DFT results

Q: What does DFT-HSE06 give for the Te_{Pb} defect in B1 PbTe (remark: further charges may be stable)?
A: The (+2/+1) charge transition level above the VBM is 0.50 eV, the (+2/+1) charge transition level below the CBM is 0.65 eV, the (+1/0) charge transition level above the VBM is 0.52 eV, the (+1/0) charge transition level below the CBM is 0.63 eV, the (0/-2) charge transition level above the VBM is 0.56 eV and the (0/-2) charge transition level below the CBM is 0.58 eV.

Q: What does DFT-r2SCAN give for cubic V6FePt (Pm-3)?
A: The critical temperature for antiferromagnetic order is 158 K and the TMF is 233 K.

Q: What does DFT-r2SCAN give for rhombohedral Ba2IrAl2 (R-3m)?
A: The Ir quadrupolar coupling constant CQ (absolute value) is 233 MHz and the highest ν_NQR(Ir) is 116 MHz.

Q: What does DFT-HSE06 give for interstitial Hg in HgZnTe2 (P-4m2) (remark: further charges may be stable)?
A: The (+2/0) charge transition level above the VBM is 0.89 eV and the (+2/0) charge transition level below the CBM is 0.08 eV.

Task: estimate the r2SCAN+rVV10 result for Rb3Ce3USe8 (R-3m).
Answer: heat of formation -1.91 eV atom⁻¹

Task: estimate the DFT-r2SCAN result for the 197Au Mössbauer spectrum of Ag3AuF8 (C222).
Answer: quadrupolar splitting for Au -3.17 mm/s, EFG tensor eigenvalue Vzz for Au -29.8 ×10²¹ V/m² and gold electric field gradient (EFG) asymmetry parameter 0.08

Task: estimate the DFT-r2SCAN result for monoclinic Y6AuC3 (P21/m).
Answer: EFG tensor eigenvalue Vzz for Au -38.6 ×10²¹ V/m², gold electric field gradient (EFG) asymmetry parameter 0.64, Au quadrupolar coupling constant CQ (absolute value) 510 MHz and highest ν_NQR(Au) 272 MHz

Task: estimate the DFT-HSE06 result for the C_{N}–V_{N} complex in h-BN (remark: C_N–v_N(-1) is lower with its parts further apart).
Answer: pairing energy for C_{N}^-1 + V_{N}^0 ⇌ (C_{N}–V_{N})^-1 (positive means attraction) 0.53 eV

Task: estimate the r2SCAN + SOC result for NiCo3As3S5 (R3).
Answer: anisotropy constant K 0.13 MJ/m³ and magneto-crystalline anisotropy energy E_MCA 0.035 meV per magnetic atom

Task: estimate the DFT-r2SCAN result for trigonal Sc3AuCN (P-3m1).
Answer: V/N 14.9 Å³ per atom

Task: estimate the r2SCAN with HSE06 band edges result for the Gd_{Hf} defect in m-HfO2 (under the most favorable growth conditions for the defect).
Answer: defect formation energy at mid-gap 0.03 eV

Q: What does r2SCAN+rVV10 give for the 197Au Mössbauer spectrum of triclinic C19H8AuCl10Tl (P-1)?
A: The quadrupolar splitting for Au is -9.73 mm/s, the EFG tensor eigenvalue Vzz for Au is -91.4 ×10²¹ V/m² and the gold electric field gradient (EFG) asymmetry parameter is 0.14.

Task: estimate the DFT-r2SCAN result for triclinic Mg4TiN4 (P-1).
Answer: effective mass of the hole polaron 7.8 m0

Q: What does HSE06 + SOC give for NaTa3N5 (Cmcm)?
A: The intrinsic thermopower at 300 K is 4 uV/K.

Q: What does r2SCAN with HSE06 band edges give for the Cl_{O} defect in rhombohedral DyOF (under the most favorable growth conditions for the defect)?
A: The defect formation energy at mid-gap is 0.68 eV.

Q: What does DFT-r2SCAN give for orthorhombic TaNiIr (Cmcm)?
A: The EFG tensor eigenvalue Vzz for Ir is -10.8 ×10²¹ V/m², the iridium electric field gradient (EFG) asymmetry parameter is 0.91, the Ir quadrupolar coupling constant CQ (absolute value) is 213 MHz and the highest ν_NQR(Ir) is 120 MHz.